According to DFT (r2SCAN), monoclinic HgCu2SiSSe3 (Cm) has an absorption edge at α = 10 μm⁻¹ of 1.639 eV, a R(589 nm) of 28.02 %, a refractive index at a wavelength of 589 nm of 3.019, a 589 nm extinction coefficient of 0.790, a refractive index at a wavelength of 193 nm of 2.228 and a 193 nm extinction coefficient of 1.722.
At the DFT (r2SCAN) level, rhombohedral Zn3Cd2S4Te (R3m) (constrained to the Mg2Zn3S4Te lattice) shows an absorption edge at α = 10 μm⁻¹ of 3.177 eV, a R(589 nm) of 21.06 %, a refractive index at a wavelength of 589 nm of 2.695, a 589 nm extinction coefficient of 0.063, a refractive index at a wavelength of 193 nm of 2.227 and a 193 nm extinction coefficient of 2.151.
According to r2SCAN+D3(BJ), orthorhombic yttrium chloride (Pmmn) has an absorption edge at α = 10 μm⁻¹ of 4.895 eV, a R(589 nm) of 9.604 %, a refractive index at a wavelength of 589 nm of 1.898, a 589 nm extinction coefficient of 0.000, a refractive index at a wavelength of 193 nm of 2.153 and a 193 nm extinction coefficient of 0.791.
Experiment gives unstrained MgGeO3 (phase not stated) a refractive index of 1.741 (at 589 nm, least principal value). At the RS-DDH level, post-perovskite magnesium metagermanate (under biaxial strain of +2% in the (100) plane) shows an absorption edge at α = 10 μm⁻¹ of 6.378 eV, a R(589 nm) of 8.339 %, a refractive index at a wavelength of 589 nm of 1.812, a 589 nm extinction coefficient of 0.000, a refractive index at a wavelength of 193 nm of 2.059 and a 193 nm extinction coefficient of 0.157.
Experiment gives unstrained SrO (Fm-3m) a refractive index of 1.87 (at 589.3 nm, 293 K). According to SCAN, hexagonal strontium oxide (P6_3/mmc) ((11-20) in-plane biaxial strain of +2%, no out-of-plane cell relaxation) has an absorption edge at α = 10 μm⁻¹ of 4.123 eV, a R(589 nm) of 10.81 %, a refractive index at a wavelength of 589 nm of 1.980, a 589 nm extinction coefficient of 0.000, a refractive index at a wavelength of 193 nm of 1.684 and a 193 nm extinction coefficient of 0.725.
According to DD-r2SCANH+SOC, tetragonal carbon tetraiodide (I-42m) has an absorption edge at α = 10 μm⁻¹ of 3.708 eV, a R(589 nm) of 13.19 %, a refractive index at a wavelength of 589 nm of 2.141, a 589 nm extinction coefficient of 0.000, a refractive index at a wavelength of 193 nm of 2.429 and a 193 nm extinction coefficient of 0.947.
At the DFT (LDA) level, HF (Fm-3m) (at 1.5 GPa) shows an absorption edge at α = 10 μm⁻¹ of 4.214 eV, a R(589 nm) of 13.99 %, a refractive index at a wavelength of 589 nm of 2.195, a 589 nm extinction coefficient of 0.000, a refractive index at a wavelength of 193 nm of 2.655 and a 193 nm extinction coefficient of 0.990.
Measurements on unstrained PbO2 (plattnerite, rutile type, P42/mnm) find a refractive index of 2.3 (at 589 nm, mean). At the hybrid DFT (HSE06) level, beta-PbO2 (P42/mnm) (+2% biaxial strain in the (001) plane) shows an absorption edge at α = 10 μm⁻¹ of 2.100 eV, a R(589 nm) of 18.41 %, a refractive index at a wavelength of 589 nm of 2.392, a 589 nm extinction coefficient of 0.470, a refractive index at a wavelength of 193 nm of 1.793 and a 193 nm extinction coefficient of 0.986.
According to mBJ, cubic ZnMgC (F-43m) has an absorption edge at α = 10 μm⁻¹ of 2.814 eV, a R(589 nm) of 26.68 %, a refractive index at a wavelength of 589 nm of 3.117, a 589 nm extinction coefficient of 0.232, a refractive index at a wavelength of 193 nm of 2.358 and a 193 nm extinction coefficient of 2.275.
At the DFT-PBEsol level, cubic Cu3La3Sb4 (I-43d) shows an absorption edge at α = 10 μm⁻¹ of 1.108 eV, a R(589 nm) of 54.65 %, a refractive index at a wavelength of 589 nm of 4.495, a 589 nm extinction coefficient of 3.075, a refractive index at a wavelength of 193 nm of 1.254 and a 193 nm extinction coefficient of 2.213.
At the DFT (LDA) level, orthorhombic CdCa3S4 (Pmmm) shows an absorption edge at α = 10 μm⁻¹ of 2.964 eV, a R(589 nm) of 23.83 %, a refractive index at a wavelength of 589 nm of 2.903, a 589 nm extinction coefficient of 0.108, a refractive index at a wavelength of 193 nm of 2.009 and a 193 nm extinction coefficient of 1.924.
At the DFT (r2SCAN) level, orthorhombic Sr3PSb (Pmmn) shows an absorption edge at α = 10 μm⁻¹ of 1.983 eV, a R(589 nm) of 35.73 %, a refractive index at a wavelength of 589 nm of 3.796, a 589 nm extinction coefficient of 0.789, a refractive index at a wavelength of 193 nm of 1.296 and a 193 nm extinction coefficient of 1.645.
At the MS1 level, trigonal HfLaSbO6 (P312) (under biaxial strain of +1% in the (11-20) plane) shows an absorption edge at α = 10 μm⁻¹ of 4.705 eV, a R(589 nm) of 11.39 %, a refractive index at a wavelength of 589 nm of 2.019, a 589 nm extinction coefficient of 0.000, a refractive index at a wavelength of 193 nm of 2.427 and a 193 nm extinction coefficient of 0.452.
According to hybrid DFT (HSE06), rhombohedral WMoLa2N6 (R3) (constrained to the Lu2MoWN6 lattice) has an absorption edge at α = 10 μm⁻¹ of 2.312 eV, a R(589 nm) of 38.55 %, a refractive index at a wavelength of 589 nm of 4.266, a 589 nm extinction coefficient of 0.199, a refractive index at a wavelength of 193 nm of 1.857 and a 193 nm extinction coefficient of 1.516.
At the hybrid DFT (HSE06) level, K2NiF4-type calcium orthogermanate shows an absorption edge at α = 10 μm⁻¹ of 6.531 eV, a R(589 nm) of 8.626 %, a refractive index at a wavelength of 589 nm of 1.832, a 589 nm extinction coefficient of 0.000, a refractive index at a wavelength of 193 nm of 2.197 and a 193 nm extinction coefficient of 0.129.
According to DFT (r2SCAN), monoclinic Cd8S6TeSe (Pm) (constrained to the Hg8S6TeSe lattice) has an absorption edge at α = 10 μm⁻¹ of 2.964 eV, a R(589 nm) of 19.57 %, a refractive index at a wavelength of 589 nm of 2.548, a 589 nm extinction coefficient of 0.289, a refractive index at a wavelength of 193 nm of 2.197 and a 193 nm extinction coefficient of 1.480.
According to HSEsol, BeMg2SeTe2 (Imm2) (+2.4% biaxial strain in the (010) plane, other dimensions held) has an absorption edge at α = 10 μm⁻¹ of 4.122 eV, a R(589 nm) of 17.92 %, a refractive index at a wavelength of 589 nm of 2.468, a 589 nm extinction coefficient of 0.000, a refractive index at a wavelength of 193 nm of 2.090 and a 193 nm extinction coefficient of 2.383.
According to r2SCAN+D3(BJ), rhombohedral SbN9 (R-3) (under 0.5 GPa pressure) has an absorption edge at α = 10 μm⁻¹ of 3.775 eV, a R(589 nm) of 16.58 %, a refractive index at a wavelength of 589 nm of 2.374, a 589 nm extinction coefficient of 0.000, a refractive index at a wavelength of 193 nm of 1.647 and a 193 nm extinction coefficient of 2.061.
According to DFT (r2SCAN), monoclinic TaCsSb2O8 (C2/m) has an absorption edge at α = 10 μm⁻¹ of 4.159 eV, a R(589 nm) of 9.741 %, a refractive index at a wavelength of 589 nm of 1.907, a 589 nm extinction coefficient of 0.000 and a refractive index at a wavelength of 193 nm of 1.901.
At the hybrid DFT (HSE06) level, monoclinic Al3AsS3 (Cm) shows an absorption edge at α = 10 μm⁻¹ of 4.351 eV, a R(589 nm) of 16.66 %, a refractive index at a wavelength of 589 nm of 2.379, a 589 nm extinction coefficient of 0.000, a refractive index at a wavelength of 193 nm of 3.018 and a 193 nm extinction coefficient of 1.846.
At the DFT (r2SCAN) level, tetragonal MnBeS2 (I-42d) (under 3 GPa pressure) shows an absorption edge at α = 10 μm⁻¹ of 2.974 eV, a R(589 nm) of 20.88 %, a refractive index at a wavelength of 589 nm of 2.683, a 589 nm extinction coefficient of 0.000, a refractive index at a wavelength of 193 nm of 2.422 and a 193 nm extinction coefficient of 1.360.
According to evGW@r2SCAN, monoclinic GaScCl6 (C2) has an absorption edge at α = 10 μm⁻¹ of 7.579 eV, a R(589 nm) of 7.049 %, a refractive index at a wavelength of 589 nm of 1.723, a 589 nm extinction coefficient of 0.000, a refractive index at a wavelength of 193 nm of 1.953 and a 193 nm extinction coefficient of 0.000.
According to r2SCANh, triclinic SnLi4SiS6 (P1) (uniaxial strain ε = +4.5% along [100]) has an absorption edge at α = 10 μm⁻¹ of 3.678 eV, a R(589 nm) of 13.98 %, a refractive index at a wavelength of 589 nm of 2.194, a 589 nm extinction coefficient of 0.000, a refractive index at a wavelength of 193 nm of 2.575 and a 193 nm extinction coefficient of 1.141.
According to hybrid DFT (HSE06), MgLa2ZrO6 (R-3) (+1.5% biaxial strain in the (0001) plane) has an absorption edge at α = 10 μm⁻¹ of 6.517 eV, a R(589 nm) of 11.42 %, a refractive index at a wavelength of 589 nm of 2.021, a 589 nm extinction coefficient of 0.000, a refractive index at a wavelength of 193 nm of 2.795 and a 193 nm extinction coefficient of 0.088.